With ωB97M-V/SMD//B3LYP-D4, we obtain for the second intermediate in the aqueous cleavage of the Si-N bond of Si(NH2)3-NHSi(OH)3 (a cluster model of silicon nitride) by water (3 further explicit waters, in pure water, associative path; at this point: adduct) a Wiberg bond order (WBO) of the silicon–nitrogen bond to the leaving group of 0.43, an intrinsic atomic orbital partial charge on the central silicon atom of 1.73 e, a leaving N atom charge (IAO) of -0.96 e and a Wiberg bond index of the newly formed Si–O bond of 0.71.
Calculations on the third intermediate in the aqueous cleavage of the Si-N bond of Si(OSiH3)(NH2)2-NHSiH3 (a cluster model of silicon oxynitride) by HF2⁻ (3 further explicit waters, etchant at 1 mol/L, associative path; at this point: adduct) with ωB97M-V/SMD//B3LYP-D4 yield a Wiberg bond order (WBO) of the silicon–nitrogen bond to the leaving group of 0.40, an intrinsic atomic orbital partial charge on the central silicon atom of 1.79 e, a leaving N atom charge (IAO) of -0.95 e and a Wiberg bond index of the newly formed Si–F bond of 0.49.
Calculations on the fourth intermediate in the aqueous cleavage of the Si-N bond of Si(NHSiH3)3-NH2 (a cluster model of silicon nitride) by water (helped by H3PO4) (3 further explicit waters, etchant at 1 mol/L, associative path; at this point: adduct) with ωB97M-V/SMD//B3LYP-D4 yield a Wiberg bond order (WBO) of the silicon–nitrogen bond to the leaving group of 0.43, an intrinsic atomic orbital partial charge on the central silicon atom of 1.69 e and a leaving N atom charge (IAO) of -0.74 e.
Calculations on the second intermediate in the aqueous cleavage of the Si-N bond of Si(OSi(OH)3)(OH)2-NHSiH3 (a cluster model of nitride with silica on it) by acid hydrolysis with H3O⁺ (3 further explicit waters, etchant at 1 mol/L, associative path; at this point: adduct) with ωB97M-V/SMD//B3LYP-D4 yield a Wiberg bond order (WBO) of the silicon–nitrogen bond to the leaving group of 0.40, an intrinsic atomic orbital partial charge on the central silicon atom of 1.87 e and a leaving N atom charge (IAO) of -0.93 e.
Calculations on the first transition state in the aqueous cleavage of the Si-N bond of Si(OPO(OH)2)(OH)2-NHSiH3 (a cluster model of nitride in phosphoric acid) by acid hydrolysis with H3O⁺ (3 further explicit waters, etchant at 1 mol/L, associative path; at this point: Si-O forms) with ωB97M-V/SMD//B3LYP-D4 yield a Wiberg bond order (WBO) of the silicon–nitrogen bond to the leaving group of 0.54, an intrinsic atomic orbital partial charge on the central silicon atom of 1.90 e, a leaving N atom charge (IAO) of -0.96 e and a WBI of the forming Si–O bond of 0.21.
Calculations on the third intermediate in the aqueous cleavage of the Si-N bond of Si(NH2)F2-N(SiH3)2 (a cluster model of silicon nitride) by water (3 further explicit waters, in pure water, associative path; at this point: adduct) with ωB97M-V/SMD//B3LYP-D4 yield a Wiberg bond order (WBO) of the silicon–nitrogen bond to the leaving group of 0.62, an intrinsic atomic orbital partial charge on the central silicon atom of 1.86 e and a leaving N atom charge (IAO) of -1.33 e.
With ωB97M-V/SMD//B3LYP-D4, we obtain for the intermediate in the aqueous cleavage of the Si-N bond of Si(OH)3-NH2 (a cluster model of silicon nitride) by HF with H3O⁺ (3 further explicit waters, etchant at 1 mol/L, its parts already together, associative path; at this point: adduct) a Wiberg bond order (WBO) of the silicon–nitrogen bond to the leaving group of 0.44, an intrinsic atomic orbital partial charge on the central silicon atom of 1.91 e, a leaving N atom charge (IAO) of -0.77 e and a Wiberg bond index of the newly formed Si–F bond of 0.49.
Calculations on the second intermediate in the aqueous cleavage of the Si-N bond of Si(NH2)2F-NHSiH3 (a cluster model of silicon nitride) by HF2⁻ with NH4⁺ (3 further explicit waters, etchant at 1 mol/L, its parts already together, associative path; at this point: adduct) with ωB97M-V/SMD//B3LYP-D4 yield a Wiberg bond order (WBO) of the silicon–nitrogen bond to the leaving group of 0.85, an intrinsic atomic orbital partial charge on the central silicon atom of 1.90 e and a leaving N atom charge (IAO) of -1.17 e.